HSE06 predicts that TiGeO₄ in P4̄2₁m, #113 (2/2 superlattice) (remark: doubtful: two programs disagree under PBEsol) has a 589 nm refractive index of 2.183 and an optical constant k at λ = 193 nm of 0.949.
r2SCAN predicts that ScGaNb₂O₈ in P2, #3 (1/1 superlattice) has a volume per atom of 11.2 A^3/atom.
vdW-DF-cx gives Ti₃Ag₃Pt₂ in R3̄m, #166 (1/1 superlattice) (remark: doubtful: it includes the strain energy of another functional's geometry) an E_f of -0.21 eV/atom.
PBEsol predicts that InBiV₂O₈ in I4̄, #82 (1/1 superlattice) has a volume per atom of 11.7 A^3/atom.